First-principles data

At the RPBE on rescaled r2SCAN geometries level, the bound Cl–vacancy pair, with the vacancy on the Si site, in titanium disilicide in Cmcm (the lowest of the inequivalent Si sites) (remark: not checked against measurements; includes the vacancy's move to another kind of site) shows a log10 of the vacancy concentration per host atom required to trap 50% of the Cl at 100 °C of -57.0, a log10 of the vacancy concentration per host atom required to trap 50% of the Cl at 400 °C of -32.1 and a log10 of the vacancy concentration per host atom required to trap 50% of the Cl at 800 °C of -20.5.

According to PBEsol on rescaled r2SCAN geometries, the bound Cl–vacancy pair, with the vacancy on the Mo site, in trimolybdenum silicide in Pm-3n (remark: not checked against measurements) has a log10 of the vacancy concentration per host atom required to trap 50% of the Cl at 100 °C of -80.8, a log10 of the vacancy concentration per host atom required to trap 50% of the Cl at 400 °C of -45.0 and a log10 of the vacancy concentration per host atom required to trap 50% of the Cl at 800 °C of -28.4.

According to PBEsol on rescaled r2SCAN geometries, Cl trapped at a vacancy of Si in WSi2 in I4/mmm (remark: not checked against measurements) has a log10 of the vacancy concentration per host atom required to trap 50% of the Cl at 100 °C of -89.8, a log10 of the vacancy concentration per host atom required to trap 50% of the Cl at 400 °C of -49.9 and a log10 of the vacancy concentration per host atom required to trap 50% of the Cl at 800 °C of -31.4.

At the PBEsol on rescaled r2SCAN geometries level, the bound Cl–vacancy pair, with the vacancy on the Al site, in Ti2AlN in P63/mmc (remark: not checked against measurements) shows a log10 of the vacancy concentration per host atom required to trap 50% of the Cl at 100 °C of -51.8, a log10 of the vacancy concentration per host atom required to trap 50% of the Cl at 400 °C of -29.2 and a log10 of the vacancy concentration per host atom required to trap 50% of the Cl at 800 °C of -18.8.